DFT results

Compound  Symmetry  System  Functional  Remark  Highest phonon wavenumber at q = 0 (without LO–TO splitting) [cm^-1]
AlBNP  P3m1  -2% biaxial strain in the (0001) plane  DFT (LDA)  without LO-TO splitting  889